- (11$\bar{2}$0)-oriented TiVO$_{3}$ surface (R3c): r²SCAN+U energy of adsorption E$_{ad}$ of H bound to an anion -0.06 eV
- Mn3Si2O(PO4)6 (R-3c), (0001) surface, on: anion: r²SCAN+U energy of adsorption E$_{ad}$ of H bound to an anion -3.35 eV
- (0001)-oriented ilmenite sodium antimonate surface, on: anion: DFT-r2SCAN energy of adsorption E$_{ad}$ of H bound to an anion 1.62 eV
- (101)-oriented NaCa$_{3}$CeV$_{3}$O$_{13}$ surface (P1): r²SCAN+U energy of adsorption E$_{ad}$ of H bound to an anion -1.66 eV
- (100)-oriented NaMo$_{2}$(PO$_{4}$)$_{3}$ surface (C2), on: anion: r²SCAN+U energy of adsorption E$_{ad}$ of H bound to an anion -1.51 eV
- (100)-oriented BiScO$_{4}$ surface (I4$_{1}$md): DFT-r2SCAN energy of adsorption E$_{ad}$ of H bound to an anion -2.36 eV
- (2$\bar{1}$$\bar{1}$2)-oriented LaBiHfO$_{6}$ surface (P312), on: anion: DFT-r2SCAN energy of adsorption E$_{ad}$ of H bound to an anion -1.77 eV
- SrCaPrSbO6 (P-1), (-112) surface: DFT-r2SCAN energy of adsorption E$_{ad}$ of H bound to an anion -0.64 eV